HISS gives a Si dangling bond with three N back-bonds plus an added F atom near the interface between Si₃N₄ and the polar faces of GaN (5.1 Å inside the a-Si₃N₄ layer, measured from interface 2 with the N-face (0001̄) of GaN) (remark: one site in one model; shallow levels aren't counted; a lower structure may be missing) a stable charge across the gap of GaN of 0.00 e. HISS gives a Ga dangling bond (backed by three N) with added OH near the interface of HfO2 on GaN(0001) (0.7 Å into the GaN from interface 1, the Ga face, (0001), of GaN against HfO2) (remark: one site in one model; shallow levels aren't counted; a lower structure may be missing; the passivant also bonds to other atoms; its depth differs with its charge) a stable charge across the gap of GaN of 0.00 e.